Ti2NbGe6, (001) thin film, about 14 Å thick ({0001} on the underlying hexagonal axes) | DFT (PBEsol) | work function: 4.12 eV